Computed values

Crystal  System  Method  Remark  Log10 of the desorption rate constant in s⁻¹ (200 °C)  Log10 of the desorption rate constant in s⁻¹ (300 °C)  Log10 of the desorption rate constant in s⁻¹ (400 °C)
Al(C2H5)2(hfac) adsorbed on Al/Cu-terminated θ-CuAl2(101)  hfac: hexafluoroacetylacetonate  detailed balance with unit sticking on r2SCAN+rVV10//rev-vdW-DF2  the same calculation in rev-vdW-DF2 missed its lab check on binding energies  -1.7  2.1  4.7
CH3I/Ni2Al3(10-11) (Al-terminated)  -  detailed balance with unit sticking on rev-vdW-DF2  this method missed its lab check on binding energies  8.0  9.1  9.8
HN(CH3)2 adsorbed on Ni/Si-terminated NiSi(010) (axes b < a < c)  -  detailed balance with unit sticking on rev-vdW-DF2  this method missed its lab check on binding energies  2.8  5.3  7.0
Al(CH3)2Cp adsorbed on Al/Ru-terminated RuAl(110)  -  detailed balance with unit sticking on rev-vdW-DF2  this method missed its lab check on binding energies; an adsorbate's ring lies on the surface, and has nearly left its metal; some starts fell apart, so it may be short-lived  -12.0  -6.3  -2.4